Simulation summary

GGA-PBEsol gives LaYAl$_2$O$_6$ (I-42m) (-2.4% biaxial strain in the (001) plane) a volume of 10.1 Å³/atom. EAM (force field) gives Pd$_2$AuAg (C2/m) a volume of 15.7 Å³/atom.